Calculated properties

a RuLaGe3(110) slab in No. 107 was studied in r2SCAN+rVV10, where its surface energy per unit area equals 1.56 J m⁻². Within DFT-r2SCAN, a SnCa6SbO2(110) slab in No. 225 is found to have a surface energy per unit area of 0.63 J m⁻². a Rh7Ac3Li2(0001) slab in No. 160 (terminated at a different atomic plane) was studied in DFT-r2SCAN, where its surface energy per unit area equals 0.91 J m⁻². an IrBiTe(100) slab in No. 14 was studied in r2SCAN+rVV10, where its surface energy per unit area equals 0.87 J m⁻². Within DFT-r2SCAN, a Ga2Ir(111) slab in No. 225 is found to have a surface energy per unit area of 1.02 J m⁻². a ZnCuS2(10-17) slab in No. 160 was studied in DFT-r2SCAN, where its surface energy per unit area equals 0.60 J m⁻². a Ru4BaB4(110) slab in No. 86 was studied in DFT-r2SCAN, where its surface energy per unit area equals 1.53 J m⁻². an Al12W(100) slab in No. 204 was studied in DFT-r2SCAN, where its surface energy per unit area equals 1.27 J m⁻². a BeCaSi(0001) slab in No. 194 was studied in DFT-r2SCAN, where its surface energy per unit area equals 1.26 J m⁻². a Hf2KN3(0001) slab in No. 164 (terminated at a different atomic plane) was studied in r2SCAN+rVV10 (remark: may be polar), where its surface energy per unit area equals 2.28 J m⁻². The (111) surface of gamma′-Ni3Al in Pm-3m was studied in DFT-PBE, where its surface energy per unit area equals 1.88 J m⁻². a Sn3NiK(101) slab in No. 107 (spin-unpolarized) was studied in r2SCAN+rVV10, where its surface energy per unit area equals 0.68 J m⁻². a ZnPt2Sr2(001) slab in No. 71 was studied in DFT-PBE, where its surface energy per unit area equals 0.58 J m⁻². a 2H-CdI2(01-13) slab was studied in r2SCAN+D4, where its surface energy per unit area equals 0.15 J m⁻². an Au2Ca3(01-12) slab in No. 148 was studied in DFT-PBE, where its surface energy per unit area equals 0.64 J m⁻². The (001) surface of BaRh2P2 in I4/mmm was studied in DFT-PBE, where its surface energy per unit area equals 0.58 J m⁻². Within DFT-r2SCAN, a MnWB(111) slab in No. 62 is found to have a surface energy per unit area of 3.62 J m⁻². a HgCuIO6(100) slab in No. 12 was studied in r2SCAN+rVV10, where its surface energy per unit area equals 0.23 J m⁻². a Be2Zr(0001) slab in No. 191 was studied in DFT-r2SCAN, where its surface energy per unit area equals 2.25 J m⁻². The (311) surface of AgO in Fm-3m was studied in DFT-r2SCAN (remark: perhaps lowered by a distortion), where its surface energy per unit area equals 0.43 J m⁻². Within DFT-r2SCAN, a GaPt5(10-10) slab in No. 193 is found to have a surface energy per unit area of 1.59 J m⁻². The (21-31) surface of ThRu3Si2 in P6/mmm was studied in r2SCAN+rVV10, where its surface energy per unit area equals 2.26 J m⁻². a HgHf(101) slab in No. 123 was studied in r2SCAN+rVV10, where its surface energy per unit area equals 1.69 J m⁻². a RhYSi(101) slab in No. 62 was studied in DFT-r2SCAN, where its surface energy per unit area equals 1.25 J m⁻². Within DFT-r2SCAN, the (100) surface of YbPtZn in Pnma is found to have a surface energy per unit area of 1.20 J m⁻². a NiTh(111) slab in No. 63 (spin-unpolarized) was studied in DFT-PBE, where its surface energy per unit area equals 1.08 J m⁻². a CdPd2Yb2(310) slab in No. 127 was studied in DFT-r2SCAN, where its surface energy per unit area equals 1.05 J m⁻². The (112) surface of BaIrSi3 in I4mm was studied in DFT-PBE, where its surface energy per unit area equals 0.90 J m⁻². The (10-13) surface of 4H-SnS2 in P63mc was studied in r2SCAN+rVV10, where its surface energy per unit area equals 0.56 J m⁻². a PbPd3(221) slab in No. 221 was studied in r2SCAN+rVV10, where its surface energy per unit area equals 1.57 J m⁻². Within DFT-r2SCAN, a MoB2P4(20-21) slab in No. 194 is found to have a surface energy per unit area of 1.74 J m⁻². an Ir2LaB2C(112) slab in No. 139 was studied in DFT-r2SCAN, where its surface energy per unit area equals 1.58 J m⁻².